Computed values

1. Be2CuGaSe4 (space group I-42m): PBEsol+D3(BJ) mean electron effective mass 0.40 electron masses
2. K6Au4BrCl (space group I4/mmm): HSE06 mean electron effective mass 0.31 electron masses
3. In2Al3PAs4 (space group I-4m2): r2SCAN mean electron effective mass 0.12 electron masses
4. ordered Si0.75Ge0.25N (space group Pm): r2SCAN mean electron effective mass 0.43 electron masses
5. BaCaSiS4 (space group P2_1/m): r2SCAN mean electron effective mass 0.80 electron masses
6. GeInF5 (space group C2/c): r2SCAN mean electron effective mass 0.76 electron masses
7. Rb2Na2SeTe (space group P4mm): r2SCAN mean electron effective mass 0.26 electron masses
8. La3Au3BiSbPH3 (space group R3): PBEsol (remark: doubtful) mean electron effective mass 0.28 electron masses
9. Ba2CrNbO6 (space group Fm-3m): rev-vdW-DF2 (remark: not the ground state) mean electron effective mass 0.60 electron masses
10. Na2Li4AcScP4 (space group C2/m): PBEsol (remark: doubtful) mean electron effective mass 0.47 electron masses
11. SrCaNCl (space group R-3m): PBEsol mean electron effective mass 0.55 electron masses
12. H2AlCoO4 (space group Cm): optPBE-vdW (remark: doubtful) mean electron effective mass 0.74 electron masses
13. PtSnSe (space group Pca2_1): r2SCAN mean electron effective mass 0.16 electron masses
14. ordered Sr0.5Ca0.5O (space group I4_1/amd): LDA mean electron effective mass 0.54 electron masses
15. ScAl3O6 (space group P-6m2): PBEsol mean electron effective mass 0.68 electron masses
16. Rb2LiTeH (space group P4/mmm): r2SCAN mean electron effective mass 0.50 electron masses
17. CaAgSb (space group P63mc): LAK mean electron effective mass 0.34 electron masses
18. KSbS2 (space group P-3m1): BEEF-vdW mean electron effective mass 0.25 electron masses
19. RbBrCl2 (space group R-3m): HSE06 mean electron effective mass 0.98 electron masses
20. Cu2HgSiSSe3 (space group Cm): mBJ mean electron effective mass 0.16 electron masses
21. ordered Rb2S0.5Se0.5 (space group P4/mmm): vdW-DF-cx mean electron effective mass 0.32 electron masses
22. Ag2CdSiSSe3 (space group Cm): TASK mean electron effective mass 0.20 electron masses
23. InB4PSb4 (space group I-4): r2SCAN mean electron effective mass 0.36 electron masses
24. BaTiN2 (space group P4/nmm): optB88-vdW (remark: doubtful) mean electron effective mass 0.26 electron masses